Simulation summary

formula  space group  case  functional  remark  result
a 2-atom Mn cluster on Si(111), with one H on each top Si atom  -  lowest form found, including any reaction with the surface  GGA-PBEsol  the same calculation in r2SCAN+rVV10 missed its lab check; an atom lies within the surface; includes the cost of raising sunken adatoms to the surface; it reacts with the surface, and a lower structure may well be missing; its magnetic state differs between methods  island binding energy per atom with respect to well-separated adatoms (> 0 if bound) -0.24 eV
Al(CH₃)₂Cl* ⟶ Al(CH₃)Cl* + CH₃* on Al/Rh-terminated RhAl(110) with an F areal density of 11.9 atoms per nm²  -  1.01 nm² cell  harmonic transition-state theory on RPBE//rev-vdW-DF2  the layer has a lower arrangement that the search missed; the saddle has no imaginary mode on a rigid slab; the surface itself rearranges; the layer rearranges into a higher form than its reference, and a lower one may exist; may include a further rebuilding of the surface; any barrier to entering the layer is left out; may be too fast, as any rise to the separated fragments isn't counted  log₁₀ of the reaction probability per gas-surface collision at 300 °C, without blocking by the layer -7.2
GaAlAs2 (P-4m2) with C on 3.12% of the As sites (6.8×10²⁰ cm⁻³)  -  ordered alloy, periodic array of neutral dopants, at the undoped r2SCAN lattice, no spin-orbit coupling  r²SCAN  not checked against measurements  penetration of the Fermi level into the valence band 0.176 eV; energy difference between the conduction band edge and the Fermi level (Ec − EF) 1.593 eV
hydroxylated α-Al₂O₃(0001), with 15.3 bridging OH per nm²  -  reaction O-AlMeCl* + N2O → O-AlCl(OMe)* + N2 (oxidant's insertion; following O-H* + AlMe2Cl → O-AlMeCl* + CH4; the grafted Al is bonded to one O and two OH of the surface), 1.37 nm² cell  r2SCAN+rVV10  -  final-state Al–O bond length (new bond) 1.78 Å; final-state C–O bond length (new bond) 1.41 Å
free-standing (001) slab of tetragonal (P42/nmc) Hf₀.₅Zr₀.₅O₂ with 6 cation layers  -  indexed on a 3.6 × 3.6 × 5.2 Å cell, Hf and Zr in alternate planes, with 1 × (O replaced by 2 F) on each face per 26 Å² cell  PBEsol on r2SCAN+rVV10 geometries  not checked against measurements; the film left that phase as it relaxed, and what it became depends on the search; the bare film is only metastable  energy of the exchange reaction between the bare film and HF, evolving H₂O, per O replaced by 2 F (negative if exothermic) -2.714 eV
a single Ir adatom at a B step (with a triangular microfacet) of Al(111)  -  -  r2SCAN+rVV10  the adatom is metastable, as it's lower once it enters or rearranges the surface  energy change for attachment to the step from the lower terrace, relative to the terrace site -1.543 eV
AuAl2  Fm-3m  Ir on Au's site  r²SCAN  -  q_Bader(Ir) -5.01 e; magnetic moment on the Ir atom 0 μ_B; relaxation volume ΔV_rel -2.6 Å3; closest Ir-Al contact 2.52 Å
tetragonal WSi₂  I4/mmm  Y_W  r²SCAN  -  q_Bader(Y) 1.26 e; magnetic moment on the Y atom 0 μ_B; relaxation volume ΔV_rel 13.5 Å3; closest Y-Si contact 2.68 Å; closest Y-W contact 3.23 Å
Ge(100)-(2×1) with 0.5 ML SH and 0.5 ML H (one of each on every dimer, SH all on one side of the row)  -  band of the S-H stretch of SH bonded to Ge (one mode per cell) at the reacting site before the step S-H* + HfCl4 → S-HfCl3* + HCl, 1.3 nm² cell  GGA-PBEsol  not checked against measurements  IR intensity per cell with the field normal to the surface 0.0 km/mol
gaseous SiH3SiH  -  name: silylsilylene  binary-encounter-Bethe (BEB) theory on G0W0 levels//ωB97X-D3(BJ)  this method missed its lab check  maximum total EI cross section 9.55 Å²
transition state in the aqueous oxidation of the Si-H bond of Si(SiH3)3-H (a cluster model of silicon) by H2O2 with HF  -  3 further explicit waters, etchant at 1 mol/L, its parts already together, one-step oxidation; at this point: Si-O forms, H-O forms, Si-H breaks, O-O breaks and 4 H transfers  ωB97M-V/SMD//B3LYP-D4  -  WBI(Si–H_leaving) 0.71; intrinsic atomic orbital (IAO) charge on the Si center 0.30 e; IAO charge on the leaving H -0.10 e; bond order (Wiberg) of the nascent Si–O bond 0.37
hafnon (HfSiO₄)  -  Hᵢ-F_O complex, charge -1, spin 1/2, about C1 symmetry, nucleus: F with 1 Si at 1.98 Å, 1 H at 2.03 Å and 2 Hf at 2.25 to 2.26 Å, part of the defect, 2.26 Å from the atom with the most spin  HSE  this charge is never the stable one; in a test radical the isotropic part was over 25% off the all-electron value  principal fluorine-19 hyperfine coupling closest to zero -10.6 MHz; principal value of A(¹⁹F) with the second-largest magnitude -19.9 MHz; principal fluorine-19 hyperfine coupling of greatest magnitude 40.7 MHz; core spin-polarization component of the ¹⁹F isotropic HFCC -4.91 MHz
zinc-blende GaAs  F-43m  Zn on Ga's site next to a vacancy of As, net spin 1 μB at charge -1 and 0 μB at charge -2  HSE  one charge is never the lowest (negative U); such energies were too low in their lab check  vertical photoionization energy for electron emission from charge state -2 0.66 eV; vertical PL energy, valence band hole captured by the defect at q = -2 0.69 eV
cleavage of PCH₃* into CH₃* and P* on Al/Cu-terminated η2-CuAl(001) (setting with b shortest and a longest)  -  -  optB88-vdW//rev-vdW-DF2  not checked against measurements  reaction energy E_rxn, non-interacting separate adsorbates -0.70 eV
F-43m InSb containing 4.5×10²⁰ cm⁻³ of S_Sb defects (3.12% of Sb sites)  -  periodic array of neutral dopants, at the undoped r2SCAN+rVV10 lattice, no spin-orbit coupling  LAK on r2SCAN geometries  the same calculation in HSE06 missed its lab check; the sampled k-points may miss some valleys  electron optical mass 0.190 m₀; bare free-carrier plasmon energy 1.81 eV
bare β-Ga₂O₃ (010) surface  -  Cl atom (in BCl2; bonded to B, and to Ga of the surface) of reacted BCl3 (split into BCl2 (on Ga and O) and Cl (on Ga)), coverage 0.73 per nm²  r2SCAN ΔSCF on r2SCAN+rVV10 geometries  not checked against measurements; the surface is metastable, as it has a lower form; other products may be lower  Cl 2p3/2 core-level shift (CLS) from the line of Cl bound to B in gas-phase BCl₃ -1.09 eV; initial-state component of the Cl 2p3/2 binding energy shift with respect to Cl bound to B in gaseous BCl₃ 0.59 eV; final-state term of ΔBE(Cl 2p3/2) vs. gas-phase BCl₃ (reference Cl bonded to B) -1.68 eV
HfB2  P6/mmm  Ta migration by the vacancy mechanism, on Hf's site, paired with a vacancy of Hf  PBEsol on r2SCAN geometries  not checked against measurements; may not be converged with the cell's size  solute–vacancy binding enthalpy at 0 K (positive when the pair is bound) 0.36 eV
the reaction Pt(acac)2(g) + Si2H6(g) → Pt(s) + 2 SiH3OC(CH3)(CHC(CH3)(O))(g)  -  acac: acetylacetonate  optB88-vdW//rev-vdW-DF2  this method missed its lab check, putting depositions too far uphill  reaction energy (electronic) -2.04 eV; free energy change of the reaction at 200 °C, 1 bar of each gas -2.10 eV; free energy change of the reaction at 300 °C, 1 bar of each gas -2.12 eV; free energy change of the reaction at 400 °C, 1 bar of each gas -2.14 eV
reaction Rh(acac)(cod)(g) → Rh(s) + 11/2 C2H2(g) + 2 CO(g) + 4 H2(g)  -  acac: acetylacetonate, cod: 1,5-cyclooctadiene  ωB97M-V with measured sublimation enthalpies  this method missed its lab check  298 K reaction enthalpy 13.88 eV
amorphous Ga-Zn oxide (Ga:Zn = 5:1)  -  Ga atom (neighbours O at 1.84, 1.86, 1.87 and 1.94 Å; nearest metal Ga at 2.97 Å; 2.35 Å from the defect) at interstitial H (charge +1; as a hydroxyl; nearest metals Ga at 2.3 Å, Ga at 2.8 Å, Ga at 2.9 Å, Zn at 2.9 Å and Ga at 3.1 Å)  HSE06 ΔSCF on r2SCAN geometries  not checked against measurements; a learned potential made the glass; without the cell's charged background, about 0.2 eV higher per unit of positive charge  ΔBE(Ga 2p) relative to the Ga mean in the defect-free film 0.46 eV
AlAs  -  C_As, charge -1  PBEsol (partly with r2SCAN force constants) + T-matrix  not checked against measurements; the defect's scattering is probably a little low; a charged defect's resonance can depend on the cell's size  lowest frequency of resonant phonon scattering, identified from phase shifts, sharp or broad 4.2 THz
substitutional C on an O site near the amorphous SiO₂/amorphous InGaZnO₄ interface  -  2.5 Å into the amorphous InGaZnO4 from interface 2  HSE  one site in one model; a metastable level; the glass itself may hold the carrier; includes a wider rearrangement of the stack; an unsure charge correction; this method missed its lab check  thermodynamic transition level ε(+5/+4) relative to the valence band maximum of amorphous InGaZnO₄ 0.72 eV
F-43m GaAs containing 3.4×10²⁰ cm⁻³ of Hg_Ga defects (1.56% of Ga sites)  -  periodic array of neutral dopants, at the undoped r2SCAN lattice, no spin-orbit coupling  TASK on r2SCAN geometries  not checked against measurements  valence band maximum relative to the Fermi level in the undoped crystal with the same hole density and a uniform neutralising background 0.151 eV
OH/monolayer MoSe₂, freestanding  -  coverage 0.66 per nm², reacted: split into O (on Mo) and SeH (with Se from the surface, unbound), 1 O-H bond opened  rev-vdW-DF2//r2SCAN+rVV10  not checked against measurements; other products may be lower  reactive adsorption energy relative to the gas-phase molecule (negative = exothermic) -1.07 eV
free-standing 2H-MoTe₂ ML with Mn at one Mo site and an H atom adsorbed beside it  -  -  HSE  the defect holds the carrier little better than the perfect sheet does; the same atoms are lower as another defect; such values missed their lab check  double acceptor level (−1/−2) above Ev 1.82 eV; double acceptor level (−1/−2) below Ec -0.25 eV; ε(-1/-2) vs. vacuum -3.40 eV
tetragonal IrO₂  P4₂/mnm  Pᵢ, under 1 bar of P2, if no compound forms  RPBE on rescaled r2SCAN geometries  not checked against measurements  log10 of the equilibrium concentration of dissolved P in atoms per host atom at 100 °C -24.1; log10 of the equilibrium concentration of dissolved P in atoms per host atom at 400 °C -15.8; log10 of the equilibrium concentration of dissolved P in atoms per host atom at 800 °C -11.8
amorphous InGaZnO_x (In/Ga/Zn molar ratio 3/1/1)  -  O atom (bonded to 4 In; 3.69 Å from the defect) at an O vacancy (charge +2; the missing O was bonded to 4 In; nearest metals In at 2.2 Å, In at 2.6 Å, In at 2.7 Å, In at 3.1 Å and In at 3.6 Å)  LAK on r2SCAN geometries  such values missed their lab check; a learned potential made the glass  electric quadrupole coupling constant C_Q of the O-17 nucleus -1.62 MHz
amorphous InGaZnO_x (In/Ga/Zn molar ratio 1/1/2)  -  O atom (neighbours Zn at 1.96 Å (which has 3 O), Ga at 2.03 Å (3 O), In at 2.13 Å (5 O), Zn at 2.19 Å (4 O); 2.96 Å from the defect) at an O vacancy (charge 0; the missing O was bonded to 2 In, 1 Ga and 1 Zn; nearest metals Ga at 1.6 Å, In at 1.9 Å, Zn at 2.3 Å, In at 2.7 Å and Ga at 3.0 Å)  r²SCAN  not checked against measurements; a learned potential made the glass; includes a lasting rearrangement of the glass; with the core hole its sign may differ  ΔEB(O 1s, initial state) with respect to the pristine-film O average 0.54 eV; O 1s binding energy shift in the initial-state approximation, relative to the same atom without the defect 0.49 eV
RuTi  Pm-3m  Ir on Ti's site, rich limits set by the pure elements or spontaneous vacancies, ignoring other compounds  RPBE on r2SCAN geometries  not checked against measurements  dissolution energy of Ir from bulk Ir (Ru-rich) 0.93 eV; dissolution energy of Ir from bulk Ir (Ti-rich) 2.41 eV
amorphous InGaZnO_x (In/Ga/Zn molar ratio 3/2/1)  -  O atom (bonded to 2 In, 1 Ga and 1 Zn; 3.34 Å from the defect) at an O vacancy (charge +2; the missing O was bonded to 4 In; nearest metals In at 2.3 Å, In at 2.5 Å, In at 2.6 Å, In at 2.9 Å and In at 3.2 Å)  r²SCAN  not checked against measurements; a learned potential made the glass; without the cell's charged background, about 0.2 eV higher per unit of positive charge; with the core hole its sign may differ  ΔEB(O 1s, initial state) with respect to the pristine-film O average 0.68 eV; O 1s binding energy shift in the initial-state approximation, relative to the same atom without the defect 0.38 eV
H/4H-SiC(0001) at a coverage of one H on every surface Si site  -  etch step (*C)3Si• + F2(g) → (*C)3SiF + F(g) (the dangling bond taking F from F2), 0.98 nm² cell  r2SCAN+rVV10  this method missed its lab check on barriers; no saddle was found; on the hexagonally stacked one of this polytype's two terraces; other bonds change too; semilocal DFT tends to lower or remove radicals' barriers  overall barrier height (greatest energy of any state above any preceding one, desorption steps included) 2.23 eV
hydroxylated monoclinic HfO2(-111), with 2.3 terminal OH, 2.3 bridging OH and 2.3 H2O per nm²  -  surface Hf atom (bonded to 6 O, and to N of the adsorbate; 1.9 Å below the adsorbate-free surface's top heavy atom) beside reacted Sn(NMe2)4 (turned into C8H25N4Sn (with H from the slab, on Hf and O)), coverage 0.76 per nm²  HSE06 ΔSCF on r2SCAN+rVV10 geometries  its lab check passed, but had no case like this; other products may be lower; less sure for a transition metal in a compound  Hf 4f7/2 core-level shift with respect to the substrate line 0.11 eV